First-principles data

crystal & space group & functional & real part of the dielectric function at 633 nm & imaginary part of the relative permittivity at 633 nm \\
\hline
PrMgSn & I4/mmm & r2SCAN & 5.9 & 15 \\
Sc2ZrIr2 & P-3m1 & r2SCAN & 12 & 24 \\
La2Pt3AgSn4 & P-4m2 & r2SCAN & 1.4 & 16 \\
Sc3SnTe2 & C2/m & r2SCAN+rVV10 & 4.0 & 13 \\